compound	case	functional	remark	log₁₀ of the net reaction rate per surface site (s⁻¹) at 150 °C, side reactions ignored	log₁₀ of the net reaction rate per surface site (s⁻¹) at 250 °C, side reactions ignored	log₁₀ of the net reaction rate per surface site (s⁻¹) at 350 °C, side reactions ignored
clean TiN (100) facet	reaction [CHO2]* + Mo(CO)6 → [CHO2]Mo(CO)5* + CO at a full inhibitor layer of HCOOH (bound by HCOOH → CHO2* + ½ H2; 5.6 per nm²), less one molecule per cell,, in-plane cell area 1.78 nm², pressure of the gas 10 Pa	transition-state theory on r2SCAN+rVV10	not checked against measurements; from a constrained structure, not a true saddle; its electronic state is in doubt; with estimated vibrations	-10.0	-8.5	-7.4